| Compound | Symmetry | Functional | Enthalpy of formation [eV atom⁻¹] |
|---|---|---|---|
| LaY3O | P4/mmm, tetragonal | BEEF-vdW | -1.14 |
| WMo2S5Te | P3m1, trigonal | rVV10 | -0.77 |